Computed values

Compound	Symmetry	Case	Method	Result
Ca2Rh6B	Fm-3m	(211) surface	DFT (PBEsol)	surface formation energy 1.9 J/m2
Al3VO6	R-3, No. 148	-	r2SCAN+U	mass per unit volume 4.23 g/cm³; energy relative to competing phases 35 meV atom⁻¹
chalcopyrite CuGaS2	I-42d, No. 122	-	DD-r2SCANH with spin-orbit coupling	difference between the lowest direct and fundamental band gaps (E_dir − Eg) in DD-r2SCANH 0.00 eV
Ta6NiRh	Pm-3	(111) surface, no spin	DFT (r2SCAN)	surface formation energy 2.8 J/m2